## NbPbTe₂ (P6̄m2)
r2SCAN+rVV10 results
volumetric mass density: 7.96 g/cm3
E_hull (compound itself excluded from the hull): 75 meV atom⁻¹
cohesive energy per atom: 4.15 eV/atom
DOS at the Fermi level: 0.51 per eV per atom

## Ta₃Si₂N₆ (P3̄m1)
r2SCAN+rVV10 results
volumetric mass density: 9.79 g/cm3
E_hull (compound itself excluded from the hull): 154 meV atom⁻¹
cohesive energy per atom: 6.99 eV/atom
DOS at the Fermi level: 0.23 per eV per atom

## HfTe₂Se (P2₁/m)
r2SCAN+rVV10 results
volumetric mass density: 7.58 g/cm3
E_hull (compound itself excluded from the hull): 72 meV atom⁻¹
cohesive energy per atom: 4.48 eV/atom
DOS at the Fermi level: 0.18 per eV per atom

## HgCsSb (P6₃/mmc)
r²SCAN results
volumetric mass density: 6.19 g/cm3
E_hull (compound itself excluded from the hull): -65 meV atom⁻¹
cohesive energy per atom: 1.72 eV/atom
DOS at the Fermi level: 0.03 per eV per atom

## cubic perovskite SrLiH₃
r2SCAN+rVV10 results
volumetric mass density: 3.00 g/cm3
E_hull (compound itself excluded from the hull): -27 meV atom⁻¹
cohesive energy per atom: 2.75 eV/atom
expt.: density 2.877 g/cm³ (perovskite, X-ray powder diffraction)

## Ga₂InBO₆ (Pnma)
r²SCAN results
volumetric mass density: 6.02 g/cm3
E_hull (compound itself excluded from the hull): 58 meV atom⁻¹
cohesive energy per atom: 5.26 eV/atom

## SrBi2S4 (R-3m)
r²SCAN results
volumetric mass density: 5.48 g/cm3
E_hull (compound itself excluded from the hull): 57 meV atom⁻¹
cohesive energy per atom: 3.56 eV/atom

## Mg₂PCl (R3̄m)
r²SCAN results
volumetric mass density: 2.36 g/cm3

## Y₄As₃Se (Pm3̄m)
r²SCAN results
volumetric mass density: 5.60 g/cm3
E_hull (compound itself excluded from the hull): 7 meV atom⁻¹
cohesive energy per atom: 5.37 eV/atom
DOS at the Fermi level: 0.21 per eV per atom

## Au₅K₂P₂ (R3̄m)
r²SCAN results
volumetric mass density: 7.86 g/cm3
cohesive energy per atom: 3.04 eV/atom
DOS at the Fermi level: 0.504 per eV per atom

## Ru₂ScSb (Fm3̄m)
r2SCAN+rVV10 results
volumetric mass density: 9.68 g/cm3
cohesive energy per atom: 5.77 eV/atom
DOS at the Fermi level: 0.039 per eV per atom

## CaIrSi2 (Cmcm)
r²SCAN results
volumetric mass density: 6.55 g/cm3
cohesive energy per atom: 5.44 eV/atom
DOS at the Fermi level: 0.389 per eV per atom

## rock-salt MnTe (Fm-3m)
r2SCAN+rVV10 results
volumetric mass density: 6.23 g/cm3
cohesive energy per atom: 3.49 eV/atom
expt.: MnTe (P63/mmc): cohesive energy 585 kJ/mol (heats of formation); MnTe (α, NiAs type, P63/mmc): density 6.14 g/cm³ (from older lattice constants, X-ray lattice constants)

## BiPbNa (P6̄m2)
DFT-LDA results
volumetric mass density: 8.39 g/cm3
DOS at the Fermi level: 0.41 per eV per atom

## CdZnC₂O₆ (P1̄)
r²SCAN results
volumetric mass density: 4.77 g/cm3
E_hull (compound itself excluded from the hull): 9 meV atom⁻¹

## VTlTeO₅ (P1)
r²SCAN results
volumetric mass density: 4.98 g/cm3
cohesive energy per atom: 4.58 eV/atom
expt.: VTlTeO5 (Pna21): density 6.103 g/cm³ (single crystal, calculated from X-ray cell, X-ray diffraction)